First-principles data

## Na4SiGeS6 [Cm]
PBEsol results
remark: doubtful: it includes the strain energy of another functional's geometry
formation energy from the elements: -0.91 eV atom⁻¹

## Ga8P5N3 [I4/mmm]
PBE results
cell volume per atom: 14.6 Å³ per atom

## TaW, (100) slab, approximately 8 Å thick, with Nb on the outermost Ta sites
PBEsol results
WF: 4.01 eV

## (110) chalcopyrite InGaP2 surface, 4.0 Å thick
HSE06@PBE results
calculated energy gap: 2.50 eV
expt.: InGaP2 (phase not stated): band gap 1.83 eV (p-type layer in tandem cell)

## Al2GaBAs4 [P-42m]
GFN1-xTB (tight binding) results
B0: 78 GPa

## Sn2GeSi3N8 [Pm], Al substituting for Si (site 3 of 3), 1 in 6
PBE+D3 results
remark: doubtful: it includes the strain energy of another functional's geometry
substitutional energy: 0.75 eV

## ZrTi3Si4 [Pm], neutral B in an interstitial position (B_i), 32-atom supercell
PBE results
remark: doubtful: the average over energy may be far from the value at the Fermi level itself, and can even change the other way
average DOS within approximately ±0.4 eV of the Fermi level: 0.420 states/eV per atom

## TiWMoNi [F-43m]
EAM (force field) results
B0: 190 GPa

## BaSeS [Cc]
PBE results
electron effective mass m*: 0.31 mₑ

## Ga2PAs [Cm], neutral P-site vacancy (VP), -0.75% biaxial strain in the (11-20) plane (cubic {110}), 36-atom supercell
PBEsol results
remark: doubtful
total spin moment per cell: 0.444 Bohr magnetons
maximum local spin moment: 0.026 Bohr magnetons

## (001) tetragonal γ-LiAlO2 surface, 9.4 Å thick
PET-MAD-S 1.6 (machine-learned potential) results
surface formation energy: 1.83 J m-2

## Bi4Sb2S9, sheet
r²SCAN results
electron affinity: 5.13 eV

## (11-20) TiAlO3 surface [R-3], 7.4 Å thick
PBE results
maximum local spin moment: 0.756 Bohr magnetons

## (001) PdSe2 surface [Pa-3], 9.4 Å thick
PET-OMat-S (machine-learned potential) results
surface formation energy: 0.20 J m-2

## As, (11-20) slab, thickness t ≈ 10 Å
LDA results
WF: 5.00 eV

## (110) BaMg2N2 surface [P2/m], 8.0 Å thick
r²SCAN+D4 results
average DOS within approximately ±0.2 eV of the Fermi level: 0.151 states/eV per atom

## Si4Sn3Ge [P-43m]
PBEsol results
formation energy from the elements: 0.13 eV atom⁻¹

## TaSi4C5 [P3m1], As dopant on a C site (AsC) (site 3 of 5), substituted fraction x = 1/20
GFN1-xTB (tight binding) results
average DOS within approximately ±0.4 eV of the Fermi level: 0.234 states/eV per atom

## BiInSe3, 2D form, -0.8% in-plane biaxial strain
r²SCAN results
remark: doubtful
E_vac − E_VBM: 6.43 eV

## VGe2Sb [R3m]
PET-MAD-S 1.6 (machine-learned potential) results
G_VRH: 23.18 GPa
Hill-averaged Young's modulus: 60.93 GPa
elastic constant C11: 93.34 GPa
elastic constant C12: 31.17 GPa
elastic constant C13: 39.56 GPa
elastic constant C33: 85.23 GPa

## (001) Ge2Si3 surface [C2/m], 16.0 Å layer with hydrogen surface passivation
LDA results
electron affinity: 3.67 eV

## AlAs
PBEsol results
calculated energy gap: 1.34 eV
expt.: band gap 2.16 eV (cubic, indirect)

## InSc2AlO6 [R3]
SevenNet-l3i5 (machine-learned potential) results
G_VRH: 80.25 GPa
Hill-averaged Young's modulus: 208.3 GPa
elastic constant C11: 306.5 GPa
elastic constant C12: 141.8 GPa
elastic constant C13: 105.9 GPa
elastic constant C33: 243.5 GPa

## TiGeSi [C2/c]
PBE results
cell volume per atom: 15.2 Å³ per atom